DFT results

* Ba8RuNb7O28 in #1: DFT (r2SCAN) ρ 4.53 g cm⁻³, decomposition energy (negative if stable) 112 meV atom⁻¹, E_coh 6.27 eV per atom